Calculated properties

Formula & Symmetry & Case & lab value & Method & Remark & Result \\
\hline
ScAu5 & #189 & (10-10) facet, 13.0 Å film & - & PET-OMAD-S (machine-learned potential) & - & surface formation energy 1.20 J/m^2 \\
Ti5CuAl4 & #123 & neutral Cu vacancy, 40-atom cell & - & LDA & - & average DOS within approximately ±0.4 eV of the Fermi level 0.943 states/eV per atom \\
Ti2Hf2MoC5 & #166 & vanadium-for-Hf substitution, 1 in 8 & - & PBEsol & - & ΔE_sub 1.36 eV \\
PdNiAu6 & #139 & (100) facet, 4.0 Å film & - & EAM (force field) & - & surface formation energy 1.16 J/m^2 \\
Ta5W4Cu & P4/mmm & (110) surface, 9.1 Å film & - & r2SCAN+SOC & - & surface formation energy 2.92 J/m^2 \\
D019 WIr3 & #194 & Pb-for-W substitution, 1 in 6 & - & r2SCAN & - & unit-cell parameter a 5.535 Å; lattice parameter c 4.435 Å; doped-site bond distance d_avg, averaged over the 12 nearest neighbours 2.817 Å; volume change per atom 1.841 % \\
HfO2 & #12 & (010) facet, 11.8 Å film & bulk HfO2 (monoclinic, P21/c): band gap = 5.7 eV & PBEsol & - & calculated electronic band gap 3.94 eV \\
Ti2Al3 & - & (100) film, about 8 Å thick ({110} on the underlying cubic axes) & - & HSE06 & - & work function φ 3.67 eV \\
double perovskite Sr2AlTaO6 & - & Cr-for-Ta substitution, 1 in 4 & - & PBEsol & - & ΔE_sub 5.06 eV \\
MoRu5 & #187 & - & - & r2SCAN & - & average DOS within approximately ±0.4 eV of the Fermi level 0.892 states/eV per atom \\
Ba2SrAl2As4 & #12 & (010) facet, 6.2 Å film & - & PBEsol & - & calculated direct band gap 0.506 eV \\
4H-ZnS & - & Sn-for-S substitution (site 1 of 2), 1 in 16 & - & r2SCAN & doubtful: the moment doesn't fit the electron count, so bands are partly filled on this k-mesh & cell spin magnetic moment 0.625 μB; largest single-site spin moment (m_max) 0.122 μB \\
KGeO6I & #149 & neutral I antisite on the Ge site, 54-atom cell & - & r2SCAN & - & mean radial shift ⟨Δr⟩ of the defect's first neighbours (negative if inward) 0.182 Å; maximum host-atom displacement 0.186 Å \\
Ga2O3 & #60 & (010) facet, 10.0 Å film & Ga2O3 (C2/m): electron affinity = 4 eV & r2SCAN+D3(BJ)-ATM & - & EA 5.32 eV \\
HfSb2 & #140 & (101) facet, 11.3 Å film & - & PBEsol & - & work function φ 4.45 eV \\
ordered Cd0.5Hg0.5S & #166 & (10-10) facet, 4.7 Å film & - & r2SCAN & - & calculated electronic band gap 0.00 eV \\
Mg4B15Ge & #1 & close pair & - & HSE06 & doubtful: it includes the strain energy of another functional's geometry & pair interaction energy E_int (negative values indicate attraction) -1.122 eV \\
Nb5MoC3N3 & #156 & neutral N vacancy (site 3 of 3), 48-atom cell & - & mBEEF & - & average DOS within approximately ±0.4 eV of the Fermi level 0.370 states/eV per atom \\
Al3Ga3NP3As2 & Pm & - & - & GFN1-xTB (tight binding) & - & average volume per atom 20.4 A^3/atom \\
Rb2KTlBr4 & P2/m & Te substituting for Br (next to 2 K, 3 Rb and 1 Tl), 1 in 16 & - & r2SCAN & - & calculated width of the largest electronic gap close to EF 2.608 eV; calculated HOMO-LUMO gap 0.637 eV \\
Sc8Ge3BiTe4 & R-3m & neutral Te vacancy (site 2 of 2), 32-atom cell & - & r2SCAN & - & mean radial shift ⟨Δr⟩ of the defect's first neighbours (negative if inward) 0.059 Å; maximum host-atom displacement 0.069 Å \\
SrScSn & #129 & (100) facet, 11.9 Å film & - & LDA & doubtful: it includes the strain energy of another functional's geometry & surface formation energy 0.96 J/m^2 \\
YPd3Au4 & #139 & (100) facet, 8.1 Å film & - & HSE06 & doubtful & average DOS within approximately ±0.2 eV of the Fermi level 0.253 states/eV per atom \\
Cr2GaC MAX phase & P63/mmc & Ca substituting for Cr, 1 in 16 & - & PBEsol & doubtful & ΔE_sub 2.06 eV \\